Within PBEsol, Si: the Si(001) surface with 3 Cl added and 2 Si removed, structure 179292 is found to have an energy relative to the starting structure of 0.30 eV.